Simulation summary

r²SCAN+rVV10 predicts that Cs4Na3CaSbTe3 (P4/nmm) has a formation energy of -1.2 eV/atom. r²SCAN+U predicts that MoTeO6 (P-1) has a formation energy of -1.5 eV/atom. DFT (r2SCAN) gives Ag6(TeO6)(O2) (R-3) a formation energy of -0.4 eV/atom. r²SCAN+rVV10 gives CsC8 (P6/mmm) a formation energy of -0.1 eV/atom. In experiments on CsC8 (phase not stated), the formation enthalpy is -84.5 kJ/mol (from graphite and excess metal). DFT (r2SCAN) gives CoNi2B3 (Cmcm) a formation energy of -0.3 eV/atom. DFT (r2SCAN) gives Al6C3N2 (R-3m) a formation energy of -0.6 eV/atom. DFT-PBEsol gives Cr4C3N (P-6m2) a formation energy of -0.3 eV/atom. r²SCAN+rVV10 gives RbLa4InTe4 (P-3m1) a formation energy of -1.6 eV/atom. DFT (r2SCAN) gives NaMg2Hf2Ta (P-6m2) a formation energy of 0.2 eV/atom. rev-vdW-DF2 predicts that Cu2Te3 (C2/m) has a formation energy of 0.0 eV/atom. DFT (r2SCAN) predicts that MgNiSi (P4/nmm) has a formation energy of -0.4 eV/atom. DFT (r2SCAN) gives Y2HfO5 (Pnma) a formation energy of -3.8 eV/atom. hybrid DFT (HSE06) gives KInP2 (P212121) a formation energy of -0.4 eV/atom. DFT (r2SCAN) predicts that Bi4Ti3O12 (I-43d) has a formation energy of -2.3 eV/atom. DFT (r2SCAN) predicts that YCoC (P42/mmc) has a formation energy of -0.4 eV/atom. DFT (r2SCAN) predicts that Sc4V6C9 (P2/m) has a formation energy of -0.6 eV/atom.